crystal & space group & functional & remark & energy of mixing from CdSn2S3 and CdSn2Se3 in the I4/mmm structure [meV/atom] \\
\hline
Cd2Sn4SeS5 & Amm2 & HSE06 hybrid DFT & doubtful: it includes the strain energy of another functional's geometry & 5.998 \\